With LAK on r2SCAN geometries, we obtain for an O atom (bonded to 1 In, 1 Ga and 1 Zn; 2.69 Å from the defect) at interstitial H (charge -1; as a hydroxyl; nearest metals Ga at 2.4 Å, In at 2.5 Å, In at 2.6 Å, In at 2.8 Å and Ga at 3.0 Å) in amorphous InGaZnO4 of low density (4.75 g/cm³) (remark: such values missed their lab check; a learned potential made the glass; it may ionize in a larger cell; metals trap two of the electrons, and in HSE06 such forms are almost never as stable as charge +1; the sign means little, as η is near 1) a C_Q (e²qQ/h) of ¹⁷O of -4.92 MHz.